Computed values

| crystal | case | method | remark | ZPE-uncorrected reaction energy (electronic energies only) [eV] | Δ$_r$G at 200 °C, p$_i$ = 1 bar for every gas [eV] | Δ$_r$G at 300 °C, p$_i$ = 1 bar for every gas [eV] | Δ$_r$G at 400 °C, p$_i$ = 1 bar for every gas [eV] |
|---|---|---|---|---|---|---|---|
| the reaction 1/2 Al(CH3)3(g) + 1/2 [RhCl3]2(g) → Rh(s) + 1/2 AlCl3(g) + 3/2 CH3Cl(g) | - | RPBE//rev-vdW-DF2 | this method missed its lab check, putting depositions too far uphill | -2.69 | -3.10 | -3.18 | -3.26 |
| reaction 2 Ni(dmap)2(g) + SiH3CH3(g) → Ni2Si(s) + 4 CH3N(CH3)CH2C(CH3)O(g) + 3 H2(g) + CH4(g) | dmap: 1-dimethylamino-2-propoxide | optB88-vdW//rev-vdW-DF2 | this method missed its lab check, putting depositions too far uphill | 0.42 | -4.49 | -5.38 | -6.27 |
| reaction of MoO$_2$Br$_2$ gas with 3 H$_2$ gas to form solid molybdenum, 2 HBr(g) and 2 H$_2$O(g) | - | optB88-vdW//rev-vdW-DF2 | this method missed its lab check, putting depositions too far uphill | 0.97 | 1.16 | 1.12 | 1.10 |
| reaction Ni(dmap)2(g) + 2 SiH4(g) → NiSi2(s) + 2 CH3N(CH3)CH2C(CH3)O(g) + 5 H2(g) | dmap: 1-dimethylamino-2-propoxide | RPBE//rev-vdW-DF2 | this method missed its lab check, putting depositions too far uphill | -0.79 | -4.06 | -4.65 | -5.25 |
| the reaction Ru(CH2CHCHCH2)(PhEt)(g) + 2 (CH3)3CNH2(g) → Ru(s) + 9 C2H4(g) + 2 HCN(g) | PhEt: ethylbenzene | optB88-vdW//rev-vdW-DF2 | this method missed its lab check, putting depositions too far uphill | 8.80 | 1.62 | 0.30 | -1.01 |
| reaction Ir(EtCp)(chd)(g) + 26 H2O(g) → Ir(s) + 13 CO2(g) + 69/2 H2(g) | chd: 1,3-cyclohexadiene | RPBE//rev-vdW-DF2 | this method missed its lab check, putting depositions too far uphill | 10.37 | -6.24 | -8.43 | -10.72 |
| reaction Cu(dmap)2(g) + 4 AlH3(N(CH3)3)(g) → CuAl2(s) + 2 AlH2(dmap)(g) + 4 N(CH3)3(g) + 4 H2(g) | dmap: 1-dimethylamino-2-propoxide | RPBE//rev-vdW-DF2 | this method missed its lab check, putting depositions too far uphill | -4.20 | -7.46 | -8.08 | -8.71 |
| reaction CoH(PF3)4(g) + AlH3(N(CH3)3)(g) → CoAl(s) + N(CH3)3(g) + 4 PF3(g) + 2 H2(g) | - | RPBE//rev-vdW-DF2 | this method missed its lab check, putting depositions too far uphill | 0.11 | -3.66 | -4.37 | -5.08 |
| reaction ScCp2Cl(g) + 2 [AlI3]2(g) + 7 H2(g) → Al3Sc(s) + AlCl(g) + 2 CpH(g) + 12 HI(g) | - | r2SCAN+rVV10//rev-vdW-DF2 | this method missed its lab check, putting depositions too far uphill | 17.10 | 12.99 | 12.21 | 11.45 |
| reaction 8 Mo(s) + (CH3)2NNH2(g) → 2 Mo2C(s) + 2 Mo2N(s) + 4 H2(g) | - | rev-vdW-DF2 | not checked against measurements | -3.04 | -5.58 | -5.91 | -6.26 |
| reaction Ti(CH3CH(CH3)O)4(g) + 3/2 [Al(N(CH3)2)3]2(g) → Al3Ti(s) + 4 CH3C(CH3)O(g) + 9 CH3NCH2(g) + 13/2 H2(g) | - | RPBE//rev-vdW-DF2 | this method missed its lab check, putting depositions too far uphill | 16.17 | 1.09 | -1.55 | -4.20 |
| the reaction Ni(PF3)4(g) + 1/2 [Al(N(CH3)2)3]2(g) → NiAl(s) + 4 PF3(g) + 3 CH3NCH2(g) + 3/2 H2(g) | - | rev-vdW-DF2 | this method missed its lab check, putting depositions too far uphill | 5.89 | -0.18 | -1.27 | -2.35 |